First-principles data

MgRh2PtB [P4/mmm] / r²SCAN / imaginary part of the interband dielectric function at 3 eV 11 / imaginary part of the interband dielectric function at 5 eV 4.9
Ba<sub>2</sub>ScZrSe<sub>6</sub> [Fm-3m, #225] / r²SCAN+rVV10 / imaginary part of the interband dielectric function at 0.5 eV 4.7 / imaginary part of the interband dielectric function at 0.75 eV 1.1 / imaginary part of the interband dielectric function at 1 eV 0.35 / imaginary part of the interband dielectric function at 1.25 eV 0.34 / imaginary part of the interband dielectric function at 1.5 eV 1.7 / imaginary part of the interband dielectric function at 2 eV 5.2
CoNiPt2 [P4/mmm] / r²SCAN / imaginary part of the interband dielectric function at 0.5 eV 24 / imaginary part of the interband dielectric function at 0.75 eV 38 / imaginary part of the interband dielectric function at 1 eV 41 / imaginary part of the interband dielectric function at 1.25 eV 35 / imaginary part of the interband dielectric function at 1.5 eV 34 / imaginary part of the interband dielectric function at 2 eV 28
Sr<sub>3</sub>Pd<sub>2</sub>Sb<sub>4</sub> [C2/m, #12] / r²SCAN+rVV10 / imaginary part of the interband dielectric function at 3 eV 11 / imaginary part of the interband dielectric function at 5 eV 6.7